Within hybrid DFT (HSE06), Si on C's site next to vanadium (V, which isn't a vacancy) on Si's site in 4H-SiC in P63mc (4H polytype, charge -1, spin 1, on the quasi-cubic site of C and the quasi-cubic site of Si, about C3v symmetry, nucleus: V with 4 C at 2.00 to 2.42 Å and 4 Si at 2.28 to 2.65 Å, part of the defect and with the most spin) (remark: transition-metal guests' couplings missed their lab check; the orbital term is left out, and may be large) is found to have a ⁵¹V isotropic HFCC of -56.5 MHz and a vanadium-51 axial hyperfine parameter b (with A∥ = a + 2b) of 39.4 MHz. Within hybrid DFT (HSE06), vanadium (V, which isn't a vacancy) on Hf's site in monoclinic HfO2 in P21/c (charge -2, spin 3/2, about C1 symmetry, nucleus: V with 6 O at 2.04 to 2.29 Å, part of the defect and with the most spin) (remark: transition-metal guests' couplings missed their lab check; the orbital term is left out, and may be large) is found to have a ⁵¹V isotropic HFCC of -146 MHz and a vanadium-51 axial hyperfine parameter b (with A∥ = a + 2b) of 5.27 MHz.